r2SCAN+rVV10 gives the etch step (*O)SiF3 + FNO(g) → *ONO + SiF4(g) (FNO breaking the last Si-O back bond; once the site has reacted with 2 HF) on a-SiO<sub>2</sub> (4.1 F/nm²) (at the Si that starts bonded to F at 1.56, F at 1.57, F at 1.57 and O at 1.60 Å, whose 1.60 Å bond breaks, 1.45 nm² cell) (remark: one edge is a state of the slab's back; one patch of a glass that a learned potential made; one site of one small amorphous model; the surface is metastable, as it has a lower form) a highest occupied level of the slab (before the step, relative to vacuum) of -8.70 eV, a lowest unoccupied level of the slab (before the step, relative to vacuum) of -2.14 eV, a highest occupied level of the slab (after the step, with any gaseous product gone, relative to vacuum) of -7.67 eV and a lowest unoccupied level of the slab (after the step, with any gaseous product gone, relative to vacuum) of -4.20 eV.